HSE06 on r²SCAN+rVV10 geometries predicts that an α-In2Se3-type monolayer of In2Se2Te (Se-In-Se-In-Te from the bottom) (the polar form is the one with its fourfold metal below, in the reversed form with its fourfold metal above, on the polar form's lattice) (remark: not checked against measurements) has a valence band edge position E_V relative to E_vac above the slab (at 0.33 of the path from Γ to M) of -5.505 eV and a zone-center conduction-band minimum (CBM) measured from the upper-surface vacuum level of -3.390 eV.